Simulation summary

crystal & case & theory & remark & ΔE‡_elec(gas) contribution to ΔG‡ (25 °C) [kJ mol⁻¹] & implicit solvation contribution to the free energy barrier at 25 °C [kJ mol⁻¹] & zero-point component ΔE$_{ZPE}$ of the Gibbs activation energy at 25 °C [kJ mol⁻¹] & thermal enthalpy contribution to ΔG‡ at 25 °C [kJ mol⁻¹] & activation entropy term −TΔS‡ at 25 °C [kJ mol⁻¹] \\
\hline
the aqueous cleavage of the Hf-N bond of Hf(OH)3-NH2 (a cluster model of the oxidised surface of a nitride of Hf) by water & 3 further explicit waters, in pure water, hydrolysis & ωB97M-V/SMD//B3LYP-D4 & this method missed its lab check; the metal has fewer neighbors than in many solids, so may react far more easily than its film; the metal may hold too few waters; ωB97M-V's barriers on metals are below measured ones & 22.5 & 29.6 & 1.7 & -2.8 & 4.6 \\
SiON wet-etch step in which F⁻ cleaves the Si-O bond of the model cluster Si(NHSiH$_{3}$)(OSiH$_{3}$)(OH)-OSiH$_{3}$ in water & 3 additional explicit H₂O, etchant at 1 mol L⁻¹, associative reaction path & ωB97M-V/SMD//B3LYP-D4 & this method missed its lab check & -105.4 & 91.6 & 14.3 & -6.6 & 72.9 \\